{"compound": "wurtzite Al0.75Sc0.25N with Y on 2.08% of the cation sites", "system": "stress-free, one quasi-random Al35Sc12YN48 cell", "method": "LDA", "remark": "the same calculation in r2SCAN+rVV10 missed its lab check", "in-plane optical dielectric constant (perpendicular to c)": 5.23, "electronic contribution-only relative permittivity ε∞,33, 3 ∥ c": 5.47}
{"compound": "wurtzite GaN with Zn on 8.33% of the cation sites and Hf on 8.33% of the cation sites", "system": "(0001) film at 0% biaxial strain, one quasi-random Ga40Zn4Hf4N48 cell", "method": "r2SCAN+rVV10", "remark": "this method missed its lab check", "in-plane optical dielectric constant (perpendicular to c)": 5.66, "electronic contribution-only relative permittivity ε∞,33, 3 ∥ c": 5.88}
{"compound": "wurtzite GaN with Yb on 4.17% of the cation sites", "system": "stress-free, one quasi-random Ga46Yb2N48 cell", "method": "r2SCAN+rVV10", "remark": "this method missed its lab check", "in-plane optical dielectric constant (perpendicular to c)": 5.46, "electronic contribution-only relative permittivity ε∞,33, 3 ∥ c": 5.61}
{"compound": "gallium-doped wurtzite Al₀.₆₇Sc₀.₃₃N (16.7% of cation sites)", "system": "(0001) film, -3% biaxial strain, one Al₂₄Sc₁₆Ga₈N₄₈ SQS", "method": "r²SCAN", "remark": "the same calculation in r2SCAN+rVV10 missed its lab check", "in-plane optical dielectric constant (perpendicular to c)": 5.11, "electronic contribution-only relative permittivity ε∞,33, 3 ∥ c": 5.31}
{"compound": "Ga and Gd co-doped wurtzite AlN (16.7% and 16.7% of cation sites, respectively)", "system": "zero pressure, one Al₃₂Ga₈Gd₈N₄₈ SQS", "method": "r²SCAN", "remark": "the same calculation in r2SCAN+rVV10 missed its lab check", "in-plane optical dielectric constant (perpendicular to c)": 5.04, "electronic contribution-only relative permittivity ε∞,33, 3 ∥ c": 5.13}
{"compound": "gallium-doped wurtzite Al₀.₇₅Sc₀.₂₅N (8.33% of cation sites)", "system": "(0001) film, -1% biaxial strain, one Al₃₂Sc₁₂Ga₄N₄₈ SQS", "method": "r2SCAN+rVV10", "remark": "this method missed its lab check", "in-plane optical dielectric constant (perpendicular to c)": 4.87, "electronic contribution-only relative permittivity ε∞,33, 3 ∥ c": 5.07}
{"compound": "wurtzite ZnO with Mg on 50% of the cation sites, with the dopants filling whole columns along c", "system": "stress-free, Zn24Mg24O48 cell", "method": "HSE06", "remark": "the same calculation in r2SCAN+rVV10 missed its lab check", "in-plane optical dielectric constant (perpendicular to c)": 3.16, "electronic contribution-only relative permittivity ε∞,33, 3 ∥ c": 3.22}
{"compound": "Mg and Zr co-doped wurtzite Al₀.₇₅Sc₀.₂₅N (4.17% and 4.17% of cation sites, respectively)", "system": "zero pressure, one Al₃₂Sc₁₂Zr₂Mg₂N₄₈ SQS", "method": "r2SCAN+rVV10", "remark": "this method missed its lab check", "in-plane optical dielectric constant (perpendicular to c)": 4.96, "electronic contribution-only relative permittivity ε∞,33, 3 ∥ c": 5.20}
{"compound": "AlN (wurtzite), La content 25% of all cation sites, adjacent basal planes filled in turn by La", "system": "Al₃₆La₁₂N₄₈ periodic cell, no epitaxial constraint, relaxed lattice", "method": "r²SCAN", "remark": "the same calculation in r2SCAN+rVV10 missed its lab check; the cell is held, and may deform if free", "in-plane optical dielectric constant (perpendicular to c)": 6.71, "electronic contribution-only relative permittivity ε∞,33, 3 ∥ c": 5.59}
{"compound": "Be and Ge co-doped wurtzite AlN (4.17% and 4.17% of cation sites, respectively)", "system": "zero pressure, one Al₄₄Be₂Ge₂N₄₈ SQS", "method": "HSE06", "remark": "the same calculation in r2SCAN+rVV10 missed its lab check", "in-plane optical dielectric constant (perpendicular to c)": 4.19, "electronic contribution-only relative permittivity ε∞,33, 3 ∥ c": 4.37}
{"compound": "yttrium-doped wurtzite AlN (16.7% of cation sites)", "system": "(0001) film, -3% biaxial strain, one Al₄₀Y₈N₄₈ SQS", "method": "LDA", "remark": "the same calculation in r2SCAN+rVV10 missed its lab check", "in-plane optical dielectric constant (perpendicular to c)": 5.07, "electronic contribution-only relative permittivity ε∞,33, 3 ∥ c": 5.26}
{"compound": "Mg and Ti co-doped wurtzite AlN (8.33% and 8.33% of cation sites, respectively)", "system": "(0001) film, +1% biaxial strain, one Al₄₀Mg₄Ti₄N₄₈ SQS", "method": "PBEsol", "remark": "the same calculation in r2SCAN+rVV10 missed its lab check", "in-plane optical dielectric constant (perpendicular to c)": 5.02, "electronic contribution-only relative permittivity ε∞,33, 3 ∥ c": 5.41}